{"compound": "monoclinic potassium cyanide", "space_group": "No. 9", "system": "at a pressure of 1.5 GPa", "method": "mTASK", "median energy of optical excitations [eV]": 14.46}
{"compound": "rhombohedral Sc6TeO12", "space_group": "No. 148", "system": "at a pressure of 12 GPa", "method": "PBEsol", "median energy of optical excitations [eV]": 8.338}
{"compound": "Pd2GeS6", "space_group": "C2/m", "method": "LDA", "median energy of optical excitations [eV]": 2.292, "reciprocal of the direction-averaged inverse hole effective mass [m_e]": 1.069}
{"compound": "orthorhombic niobium(V) oxide", "space_group": "No. 62", "method": "Hartree-Fock", "median energy of optical excitations [eV]": 18.04}
{"compound": "Hf2SnS4Se2", "space_group": "P3m1", "system": "+1.5% biaxial strain in the (0001) plane", "method": "r2SCAN+D3(BJ)", "median energy of optical excitations [eV]": 5.086, "energy relative to the unstrained structure [meV/atom]": 5.116, "half-trace of the in-plane stress tensor (compression negative) [GPa]": 2.348}
{"compound": "orthorhombic BeCu2GeS4", "space_group": "No. 42", "method": "r2SCAN", "median energy of optical excitations [eV]": 5.517, "energy per atom referenced to the I-4 atomic arrangement [meV/atom]": 27.61}
{"compound": "rhombohedral Ag3NbSe3Te", "space_group": "No. 160", "method": "TASK", "median energy of optical excitations [eV]": 5.011}
{"compound": "tetragonal Bi3O4At", "space_group": "No. 123", "method": "HSE06+BSE", "median energy of optical excitations [eV]": 4.627}
{"compound": "rhombohedral AlSCl", "space_group": "No. 160", "system": "uniaxial [11-20] strain of +1.6%, laterally clamped", "method": "HSE06+BSE", "median energy of optical excitations [eV]": 7.688}
{"compound": "cubic Pb2YSbO6", "space_group": "No. 225", "method": "PBEsol", "median energy of optical excitations [eV]": 5.730}
{"compound": "rhombohedral K5H4F", "space_group": "No. 166", "method": "WC", "median energy of optical excitations [eV]": 6.319}
{"compound": "SbN9", "space_group": "R-3", "method": "r2SCAN+D3(BJ)", "median energy of optical excitations [eV]": 5.832}